First-principles data

According to DFT (r2SCAN), the (111) L12 ScAl3 surface (#221) (top layer ScAl3, then ScAl3) has a surface relaxation Δz of the outer Sc atoms (relative to the slab center, outward positive) of -0.04 Å and a surface relaxation Δz of the outer Al atoms (relative to the slab center, outward positive) of 0.14 Å. According to r²SCAN+rVV10, a neutral tellurium monovacancy (VTe) in monoclinic ordered GeTe0.5Se0.5 (#6) (under tellurium-rich conditions) has a defect formation energy of 2.07 eV. According to PBE0, a complex of indium-site hafnium and oxygen-site carbon (HfIn–CO) in bixbyite In2O3 (#206) (remark: the host may rearrange around C_O–Hf_In(+5); C_O–Hf_In(+5) may not be converged) has a metastable transition level (5+/4+) above Ev of 2.36 eV. According to r²SCAN+rVV10, the (100) triclinic SeS2 surface (#1) (top layer S, then 2 Se, from the bulk band edges) has an IP of 5.78 eV.